Calculated properties

crystal  symmetry  system  method  result
NiMnSeS  Pmm2  uniaxial strain ∥ [010]: -1%  PBEsol+DMFT  long-time d-shell moment in the paramagnet (maximum over sites) 1.331 μB; maximum short-time (τ = 0) d-shell moment 2.456 μB; ratio of the quasiparticle effective mass to the band mass 2.083
Ti3Sn  Pm-3m  +2.4% biaxial strain in the (110) plane  r2SCAN+SOC  near-Fermi-level density of states (DOS, window half-width ≈ 0.2 eV) 1.278 states/eV per atom; mean Fermi speed 1.792 10⁵ m/s; ΔE vs. the undeformed cell 15.66 meV atom⁻¹; average in-plane normal stress (+ tensile, − compressive) 5.642 GPa